Task: estimate the diffusion Monte Carlo on cohesion (with LDA's fixed nodes) result for NaLiB4O7 in Fdd2.
Answer: cohesive energy by diffusion Monte Carlo 6.18 eV per atom

Q: What does diffusion Monte Carlo on cohesion (with LDA's fixed nodes) give for potassium lithium barium hydride (KLi4Ba3H11) in P2_12_12_1?
A: The cohesive energy by diffusion Monte Carlo is 2.60 eV per atom.

Task: estimate the diffusion Monte Carlo on cohesion (with LDA's fixed nodes) result for LiB2C5N in Imm2.
Answer: cohesive energy by diffusion Monte Carlo 6.68 eV per atom

Task: estimate the diffusion Monte Carlo on cohesion (with LDA's fixed nodes) result for MgB2C6 in P21/c.
Answer: cohesive energy by diffusion Monte Carlo 6.59 eV per atom

Task: estimate the diffusion Monte Carlo on cohesion (with LDA's fixed nodes) result for SiI4 in Pbcn.
Answer: cohesive energy by diffusion Monte Carlo 2.47 eV per atom
Measurements on SiI4 (Pa-3) find a cohesive energy of 2.18 eV per atom (heats of formation).

Q: What does diffusion Monte Carlo on cohesion (with LDA's fixed nodes) give for AlBO3 in P21/c?
A: The cohesive energy by diffusion Monte Carlo is 6.57 eV per atom.

Q: What does diffusion Monte Carlo on cohesion (with LDA's fixed nodes) give for KSrBe2(BO3)2F in P6_3/m?
A: The cohesive energy by diffusion Monte Carlo is 5.95 eV per atom.

Q: What does diffusion Monte Carlo on cohesion (with LDA's fixed nodes) give for CaCl2F8 in C2/m?
A: The cohesive energy by diffusion Monte Carlo is 2.32 eV per atom.

Task: estimate the diffusion Monte Carlo on cohesion (with LDA's fixed nodes) result for B2O2S in R32.
Answer: cohesive energy by diffusion Monte Carlo 5.97 eV per atom

Q: What does diffusion Monte Carlo on cohesion (with LDA's fixed nodes) give for Y2ScZrO5N in P31m?
A: The cohesive energy by diffusion Monte Carlo is 7.27 eV per atom.

Task: estimate the diffusion Monte Carlo on cohesion (with LDA's fixed nodes) result for magnesium carbide (MgC2) in P4_2/mnm.
Answer: cohesive energy by diffusion Monte Carlo 5.33 eV per atom

Task: estimate the diffusion Monte Carlo on cohesion (with LDA's fixed nodes) result for Cs4(CN)Cl3 in Aem2.
Answer: cohesive energy by diffusion Monte Carlo 3.83 eV per atom

Q: What does diffusion Monte Carlo on cohesion (with LDA's fixed nodes) give for YZrO2N in P6_3cm?
A: The cohesive energy by diffusion Monte Carlo is 7.33 eV per atom.

Q: What does diffusion Monte Carlo on cohesion (with LDA's fixed nodes) give for B2PS in P-3m1?
A: The cohesive energy by diffusion Monte Carlo is 5.04 eV per atom.

Task: estimate the diffusion Monte Carlo on cohesion (with LDA's fixed nodes) result for cubic K2SiF6 in Fm-3m.
Answer: cohesive energy by diffusion Monte Carlo 4.74 eV per atom

Q: What does diffusion Monte Carlo on cohesion (with LDA's fixed nodes) give for CsCN in R3m?
A: The cohesive energy by diffusion Monte Carlo is 4.82 eV per atom.

Q: What does diffusion Monte Carlo on cohesion (with LDA's fixed nodes) give for Sc2ZrO4F2 in Pbca?
A: The cohesive energy by diffusion Monte Carlo is 6.88 eV per atom.

Q: What does diffusion Monte Carlo on cohesion (with LDA's fixed nodes) give for AlAsO4 in Cmmm?
A: The cohesive energy by diffusion Monte Carlo is 5.16 eV per atom.

Task: estimate the diffusion Monte Carlo on cohesion (with LDA's fixed nodes) result for alpha-PbO.
Answer: cohesive energy by diffusion Monte Carlo 4.09 eV per atom
In experiments on it, the cohesive energy is 3.4214 eV per atom (red, 0 K).

Task: estimate the diffusion Monte Carlo on cohesion (with LDA's fixed nodes) result for beta-SrBr2 in Fm-3m.
Answer: cohesive energy by diffusion Monte Carlo 3.99 eV per atom
Experimentally, SrBr2 (P4/n) has a cohesive energy of 3.83 eV per atom (heats of formation).

Q: What does diffusion Monte Carlo on cohesion (with LDA's fixed nodes) give for BaSiF6 in R-3m?
A: The cohesive energy by diffusion Monte Carlo is 5.35 eV per atom.

Q: What does diffusion Monte Carlo on cohesion (with LDA's fixed nodes) give for magnesium zirconium oxide (Mg2Zr5O12) in P-1?
A: The cohesive energy by diffusion Monte Carlo is 7.01 eV per atom.

Q: What does diffusion Monte Carlo on cohesion (with LDA's fixed nodes) give for SrSb2B2O7 in R32?
A: The cohesive energy by diffusion Monte Carlo is 5.46 eV per atom.

Q: What does diffusion Monte Carlo on cohesion (with LDA's fixed nodes) give for Mg2Be2ON2 in R-3m?
A: The cohesive energy by diffusion Monte Carlo is 4.91 eV per atom.

Task: estimate the diffusion Monte Carlo on cohesion (with LDA's fixed nodes) result for sodium scandium telluride (NaScTe2) in R-3m.
Answer: cohesive energy by diffusion Monte Carlo 3.82 eV per atom

Task: estimate the diffusion Monte Carlo on cohesion (with LDA's fixed nodes) result for Sc2Be2C2S in P6_3/mmc.
Answer: cohesive energy by diffusion Monte Carlo 5.60 eV per atom

Q: What does diffusion Monte Carlo on cohesion (with LDA's fixed nodes) give for B6As in Pmna?
A: The cohesive energy by diffusion Monte Carlo is 5.61 eV per atom.

Task: estimate the diffusion Monte Carlo on cohesion (with LDA's fixed nodes) result for Sr2Al2SiO7 in P2_1.
Answer: cohesive energy by diffusion Monte Carlo 6.33 eV per atom

Task: estimate the diffusion Monte Carlo on cohesion (with LDA's fixed nodes) result for calcium beryllium phosphide (CaBe5P4) in P2/m.
Answer: cohesive energy by diffusion Monte Carlo 3.72 eV per atom

Task: estimate the diffusion Monte Carlo on cohesion (with LDA's fixed nodes) result for AsF5 in P6_3/mmc.
Answer: cohesive energy by diffusion Monte Carlo 3.49 eV per atom

Task: estimate the diffusion Monte Carlo on cohesion (with LDA's fixed nodes) result for SiO2 in P3121.
Answer: cohesive energy by diffusion Monte Carlo 6.55 eV per atom
Experimentally, SiO2 (P3121) has a cohesive energy of 6.41 eV per atom (α-quartz).

Task: estimate the diffusion Monte Carlo on cohesion (with LDA's fixed nodes) result for NaSbN2 in I-42d.
Answer: cohesive energy by diffusion Monte Carlo 3.36 eV per atom